{"formula": "initially clean GaAs(110) after adsorption of 17.7 F atoms per nm²", "case": "reaction F(g) → F(surface), 1.35 nm² supercell", "xc": "r²SCAN+rVV10", "remark": "this method missed its lab check on metals; a rebuilt layer, which a real surface needn't reach", "mean energy change of the reaction on going from zero to this coverage [eV]": -4.31}
{"formula": "bare Ru(10-10) following bromine adsorption, 2.2 × 10¹⁴ cm⁻² Br added", "case": "reaction Br(g) → Br(surface), 0.92 nm² supercell", "xc": "r²SCAN+rVV10", "remark": "this method missed its lab check; its electronic state is in doubt; r2SCAN+rVV10's magnetism here may be an artefact", "mean energy change of the reaction on going from zero to this coverage [eV]": -3.89}
{"formula": "pristine a-Al2O3 after substitution of S for 5.4 O/nm²", "case": "reaction O(surface) + 1/2 S2(g) → S(surface) + 1/2 O2(g), 1.11 nm² supercell", "xc": "RPBE//r²SCAN+rVV10", "remark": "not checked against measurements; a rebuilt layer, which a real surface needn't reach; one patch of a glass that a learned potential made", "mean energy change of the reaction on going from zero to this coverage [eV]": 2.10}
{"formula": "restructured bare (001) surface of monoclinic ZrO2 following exchange of 11.2 oxygen atoms per nm² for 2 F apiece", "case": "reaction O(surface) + F2(g) → 2 F(surface) + 1/2 O2(g), 1.07 nm² supercell", "xc": "r²SCAN+rVV10", "remark": "not checked against measurements; a rebuilt layer, which a real surface needn't reach", "mean energy change of the reaction on going from zero to this coverage [eV]": -5.16}
{"formula": "fluorinated anatase TiO2(101), with 5.2 terminal F and 5.2 bridging F per nm², after adsorbing 5.2 HF per nm²", "case": "reaction HF(g) → HF(surface, split or whole), 1.16 nm² supercell", "xc": "HSE06//r²SCAN+rVV10", "remark": "not checked against measurements; a rebuilt layer, which a real surface needn't reach", "mean energy change of the reaction on going from zero to this coverage [eV]": -0.65, "average reaction energy from 3.4 per nm² to this coverage [eV]": -0.69}
{"formula": "3.1 O per nm² adsorbed on Ge(100)-(2×1) with both atoms of every dimer singly capped by Cl", "case": "reaction 1/2 O2(g) → O(surface), 1.28 nm² supercell", "xc": "RPBE//r²SCAN+rVV10", "remark": "r2SCAN+rVV10 missed its lab check on metals; a rebuilt layer, which a real surface needn't reach", "mean energy change of the reaction on going from zero to this coverage [eV]": -1.80, "average reaction energy from 1.6 per nm² to this coverage [eV]": -1.74}
{"formula": "initially bare rutile GeO2(110), after replacing 5.6 O per nm² by 2 F each", "case": "reaction O(surface) + F2(g) → 2 F(surface) + 1/2 O2(g), 1.07 nm² cell", "xc": "RPBE//r²SCAN+rVV10", "remark": "not checked against measurements; sensitive to the slab's thickness", "mean energy change of the reaction on going from zero to this coverage [eV]": -3.62}
{"formula": "bare Ir(100) following chlorine adsorption, 6.8 × 10¹⁴ cm⁻² Cl added", "case": "reaction 1/2 Cl2(g) → Cl(surface), 1.18 nm² supercell", "xc": "RPBE//r²SCAN+rVV10", "remark": "r2SCAN+rVV10 missed its lab check", "mean energy change of the reaction on going from zero to this coverage [eV]": -1.54, "average reaction energy from 3.4 per nm² to this coverage [eV]": -1.48}